compound & symmetry & system & functional & remark & E$_{min}$ of Xe ions to transfer E$_{d}$ (any surviving defect) [eV] & knock-on threshold E$_{th}$ (incident electron energy, any stable defect) [keV] \\
\hline
SiGe & F$\bar{4}$3m, no. 216 & germanium recoil atom, bonded to 4 Si, 144-atom cell at 0 K, kicked about 3° off [110], 33° from pointing at a bonded neighbour, on a line that passes 0.2 Å from the Ge atom 3.9 Å ahead & r2SCAN molecular dynamics & not checked against measurements; the damage is inferred, as a replacement chain ran right across the periodic cell; from the kinematics of one head-on collision with a free atom & 28.3 & 557 \\